NaAcTe2 [R-3m], neutral Te vacancy | r2SCAN+rVV10 | total magnetic moment change ΔM upon vacancy formation: 0.00 Bohr magnetons
Ti10Hg7N6 [P-6m2] | DFT-r2SCAN | net magnetization: 0.00 μB/atom
AuPt7Zr2 [Amm2, No. 38] | DFT-PBEsol | calculated VBM–CBM gap: 0.00 eV
W9C4 [R32], (11-23) surface | DFT-r2SCAN | surface energy per unit area: 3.09 J m-2
Zr4SiCN4 [P63mc] | DFT-r2SCAN | volume per atom: 11.8 Å³ per atom
HfNa2P2 [P-3m1, No. 164] | DFT-HSE06 | calculated VBM–CBM gap: 0.67 eV
Fe2O9Y4 (20-1) surface [P21/c, No. 14] | DFT-r2SCAN | surface energy per unit area: 1.24 J m-2
Zr2CO [R-3m] | DFT-r2SCAN | mean specific surface energy of the Wulff polyhedron: 1.70 J m-2 | flatness of the Wulff construction: 1.41 | Wulff shape elongation: 1 | degree of sphericity of the equilibrium crystal habit: 0.87 | E_form (5 nm NP): -1.783 eV atom⁻¹
N2V3 [R-3c, No. 167], neutral nitrogen vacancy defect | r2SCAN with the RPA's correction | V_N formation energy (RPA-corrected): 2.08 eV
O6SnTa2 [C2/c, No. 15] | r2SCANh | ΔH_f: -2.74 eV atom⁻¹
WB2 [R-3m], slab: large | DFT-r2SCAN | energy of adsorption of H2O (r²SCAN meta-GGA): -0.80 eV | energy of adsorption of NH3 (r²SCAN meta-GGA): -1.34 eV | ΔE_ad(H2O) − ΔE_ad(NH3) from DFT with r²SCAN: 0.54 eV
marcasite LiO2 | r2SCAN+rVV10 | ΔH_f: -1.04 eV atom⁻¹
ScTe4Zr (100) surface [P2/m, No. 10] | r2SCAN+rVV10 | work function φ: 5.66 eV
ScHf3Ti5 [P-62m] | DFT-r2SCAN | ρ_calc: 7.71 g/cm^3 | energy relative to the most stable decomposition products: 25 meV atom⁻¹ | DOS at the Fermi level: 0.55 per eV per atom
AlFe6Mn [Cmmm, No. 65] | DFT-r2SCAN | shear modulus: 72 GPa | modulus of elasticity: 188 GPa
Ba3O4Zn [Pmc21, No. 26] | DFT-HSE06 | calculated direct band gap: 3.25 eV
B3CsMg4N6 [P-1, No. 2], element: Cs | r2SCAN, harmonic | single-axis r.m.s. atomic displacement √⟨u²⟩ of Cs at T = 298 K (r2SCAN meta-GGA): 0.173 angstrom
AlGe2Mg2P5 [C2221, No. 20] | the study of doping limits (r2SCAN, against HSE06's band edges) | p-type doping limit relative to the valence band maximum: 0.92 eV | n-type doping limit below the conduction band minimum: 0.66 eV | lower of the n-type and p-type doping limits: 0.66 eV
As2IrLaNi (112) surface [P4/nmm, No. 129] | RPBE | RPBE molecular adsorption energy of CO2: -0.74 eV
LiGdCu8Sb6F48 [Fm-3m] | DFT-r2SCAN | ΔH_f: -2.30 eV atom⁻¹
AsGeNi2O7Rb [R-3, No. 148] | r2SCAN+U+rVV10 | net magnetization: 0.00 μB/atom
Mo2SSe3 [R3m, No. 160] | DFT-r2SCAN | ρ_calc: 6.05 g/cm^3 | energy relative to the most stable decomposition products: 1 meV atom⁻¹ | crystal binding energy relative to isolated atoms: 4.43 eV atom⁻¹
BaPt [P63/mmc] | r2SCAN+rVV10 | bulk modulus B_0: 58 GPa
CuGeK3Si3 [Pmn21, No. 31] | DFT-r2SCAN | ρ_calc: 2.47 g/cm^3 | energy relative to the most stable decomposition products: 0 meV atom⁻¹ | crystal binding energy relative to isolated atoms: 3.20 eV atom⁻¹
CaP2O6N2H6 [P21/c], (001) surface | r2SCAN+rVV10 | surface energy per unit area: 0.80 J m-2
Mg2N5Nb3 [C2/m, No. 12] | DFT-r2SCAN | calculated VBM–CBM gap: 0.00 eV
anorpiment (As2S3) | r2SCAN+rVV10, without spin-orbit coupling, over all directions | electron effective mass: 0.94 m_0
Ba3CF4KN5 [Cmme, No. 67] | DFT-HSE06 | calculated direct band gap: 4.31 eV
CHfTeZr2 [Pnma, No. 62] | DFT-r2SCAN | bulk modulus B_0: 148 GPa
Ba12Zr9Mo2O36 [R-3m] | DFT-HSE06 | calculated direct band gap: 3.72 eV
AlLa3MgS7 (11-20) surface [P63, No. 173] | r2SCAN+rVV10 (remark: about 1.6 eV more on a face of like energy) | electron affinity (semilocal DFT): 1.85 eV | IE (semilocal DFT): 4.56 eV
AsHgIO3 [R-3, No. 148] | r2SCAN+rVV10 | volume per atom: 22.2 Å³ per atom